Calculated properties

Task: estimate the PBE+D3(BJ) result for LiGaCl4 (space group C2/m).
Answer: mean interlayer distance 5.766 Å

Task: estimate the PBE+D3(BJ) result for Hf2Sn2Se3S5 (space group Cm).
Answer: mean interlayer distance 5.871 Å

Task: estimate the PBE+D3(BJ) result for Bi3SbSe3Te3 (space group Pm).
Answer: mean interlayer distance 9.904 Å

Task: estimate the PBE+D3(BJ) result for SnPtS4 (space group P2/m).
Answer: mean interlayer distance 5.283 Å

Q: What does PBE+D3(BJ) give for Ta2PdSe6 (space group C2/m)?
A: The mean interlayer distance is 6.051 Å.

Q: What does rev-vdW-DF2 give for Ge4SSeTe2 (space group Pm)?
A: The mean interlayer distance is 11.39 Å.

Task: estimate the rVV10 result for SnGeSb4Se8 (space group C2/m).
Answer: mean interlayer distance 12.99 Å

Task: estimate the rVV10 result for GePtS2Se2 (space group P2/m).
Answer: mean interlayer distance 5.560 Å

Task: estimate the r2SCAN+D3(BJ) result for Sb6Se2Te7 (space group C2/m).
Answer: mean interlayer distance 10.22 Å

Task: estimate the PBE+D3(BJ) result for Bi4SSeTe4 (space group C2/m).
Answer: mean interlayer distance 9.871 Å

Task: estimate the PBE+D3(BJ) result for ZrSnSe4 (space group C2/m).
Answer: mean interlayer distance 5.992 Å

Q: What does r2SCAN+D3(BJ) give for Hf2SSe2Te (space group Pm)?
A: The mean interlayer distance is 6.375 Å.

Q: What does r2SCAN+D3(BJ) give for Al8Te2Se3S3 (space group Cm)?
A: The mean interlayer distance is 8.284 Å.

Q: What does rVV10 give for SnGeBr2I2 (space group P2/m)?
A: The mean interlayer distance is 6.634 Å.

Task: estimate the r2SCAN+D3(BJ) result for ordered W0.25Mo0.75S2 (space group Cm).
Answer: mean interlayer distance 6.146 Å

Task: estimate the PBE+D3(BJ) result for ordered GaSe0.5S0.5 (space group Cm).
Answer: mean interlayer distance 7.827 Å